DFT results

Q: What does RPBE give for a single Ru adatom on Co(0001) with 0.25 ML Ti substituted into the top layer (remark: the added element's arrangement is assumed)?
A: The distance to the nearest Co atom (at its lowest site) is 2.35 Å, the height above the clean surface's outermost atom (at its lowest site) is 1.56 Å, the Bader charge (at its lowest site) is -0.36 e and the magnitude of its Hirshfeld spin moment (at its lowest site) is 1.69 μB.